DFT results

Q: What does PET-OMat-S (machine-learned potential) give for Y<sub>4</sub>P<sub>3</sub>Sb (Cmmm, orthorhombic)?
A: The V/N is 24 Å^3/atom.

Task: estimate the BEEF-vdW result for Zr3MnO (Pm-3m) (-3% uniaxial strain along [110]).
Answer: V/N 17 Å^3/atom

Task: estimate the PET-MAD-S 1.6 (machine-learned potential) result for intermetallic BaMgPt<sub>2</sub>In (I-4m2, tetragonal).
Answer: V/N 23 Å^3/atom

Q: What does WC give for MgAgZn2Se4 (I-42m)?
A: The V/N is 24 Å^3/atom.